First-principles data

GaSb (gallium(III) antimonide) [F-43m], gallium recoil atom, struck atom bonded to 4 Sb, 144 atoms per cell, 0 K, momentum transfer along [-1 -0.72 0.65], 11° off the direction to a bonded atom, Sb lying 2.6 Å downrange at a lateral offset of 0.5 Å by r²SCAN molecular dynamics (remark: not checked against measurements; the pseudopotentials are a few % off in the closest collision) => displacement threshold T_d for residual damage of any type 15.0 eV, threshold displacement energy for Frenkel pair formation (not necessarily involving the struck atom) 15.0 eV
low-density amorphous InGaZnO₄ (4.75 g/cm³), In atom (bonded to 5 O and 1 H; to 6 O without the defect; 1.93 Å from the defect) at an O vacancy holding two H (charge 0; as two H on metals; the missing O was bonded to 1 In and 3 Zn; nearest metals Zn at 1.8 Å, In at 1.9 Å, Zn at 2.0 Å, Zn at 3.2 Å and Zn at 3.2 Å) by LAK on r²SCAN geometries (remark: such values missed their lab check, which had only other elements; a learned potential made the glass; includes a lasting rearrangement of the glass) => C_Q(¹¹⁵In) -113 MHz
splitting of Hf(CH₃)₂* into Hf(CH₃)* + CH₃* on the mixed hafnium/nitrogen-terminated HfN(100) surface by harmonic transition-state theory on optB88-vdW//rev-vdW-DF2 (remark: the same calculation in rev-vdW-DF2 missed its lab check on barriers) => 200 °C forward rate constant, log10(k/s⁻¹) -0.7, 300 °C forward rate constant, log10(k/s⁻¹) 1.7, 400 °C forward rate constant, log10(k/s⁻¹) 3.4, lg(k_rev/s⁻¹) at 300 °C, site-normalised, unit coverages 8.0
SiC (carborundum) [P6₃mc], cleavage fracture on (11-20) planes, 4H structure, split between atomic planes spaced by 1.54 Å, each face exposing both silicon and carbon by r2SCAN => rigid decohesion energy at an opening of 1.05 Å 4.896 J/m^2, rigid decohesion energy at an opening of 1.4 Å 6.120 J/m^2, rigid decohesion energy at an opening of 1.9 Å 7.027 J/m^2, rigid decohesion energy at an opening of 2.6 Å 7.467 J/m^2, rigid decohesion energy at an opening of 3.6 Å 7.620 J/m^2, rigid separation energy in the large-separation limit 7.660 J/m^2
bare monoclinic HfO2(001), F atom (bonded to C, and to Hf of the surface; F-C 1.48 Å, F-surface Hf 2.35 Å) of intact adsorbed hexafluorobutadiene, coverage 0.95 per nm² by r²SCAN ΔSCF on r²SCAN+rVV10 geometries (remark: not checked against measurements; the surface is metastable, as it has a lower form; at best metastable, as a reacted form is lower; a bond of the surface opens) => F 1s core-level shift relative to F bonded to C in gas-phase C₄F₆ (heavy-atom neighbor at 1.31 Å) -2.34 eV, initial-state part of the F 1s shift (relative to F bonded to C in gaseous C4F6, 1.31 Å from its heavy neighbour) -0.40 eV, final-state (screening) part of the F 1s shift (relative to F bonded to C in gaseous C4F6, 1.31 Å from its heavy neighbour) -1.94 eV
Ta2N [P-31m], C trapped at a vacancy of N, the lowest of the inequivalent N sites by r²SCAN+rVV10 on rescaled r²SCAN geometries (remark: not checked against measurements; the lowest interstitial has a host atom off its site, which may take a high barrier to reach; in the undisturbed crystal it would dissolve less, bind to vacancies more strongly and perhaps move faster) => base-10 logarithm of the number of vacancies per host atom needed to bind half of the carbon atoms at 100 °C -30.2, base-10 logarithm of the number of vacancies per host atom needed to bind half of the carbon atoms at 400 °C -16.7, base-10 logarithm of the number of vacancies per host atom needed to bind half of the carbon atoms at 800 °C -10.3
gaseous Mo(OAc)2, name: bis(acetato)molybdenum by G0W0@ωB97X-D3(BJ)//ωB97X-D3(BJ) (remark: not checked against measurements) => vertical ionization energy from occupied level 13 (counted from the HOMO, degenerate levels as one) 16.3 eV, vertical ionization energy from occupied level 14 (counted from the HOMO, degenerate levels as one) 16.5 eV, vertical ionization energy from occupied level 15 (counted from the HOMO, degenerate levels as one) 16.8 eV, vertical ionization energy from occupied level 16 (counted from the HOMO, degenerate levels as one) 18.5 eV, vertical ionization energy from occupied level 17 (counted from the HOMO, degenerate levels as one) 24.3 eV, vertical ionization energy from occupied level 18 (counted from the HOMO, degenerate levels as one) 30.3 eV
zircon-type hafnium(IV) silicate, P-vacancy pair (P_Si–v_Si), charge state -3 by r2SCAN (remark: such values missed their lab check, which had only other elements) => Hf 4f initial-state CLS (binding-energy scale, perfect-crystal reference) of one atom at a distance of 3.2 Å from the defect centre -1.21 eV, Hf 4f initial-state CLS (binding-energy scale, perfect-crystal reference) of one atom at a distance of 4.5 Å from the defect centre -1.29 eV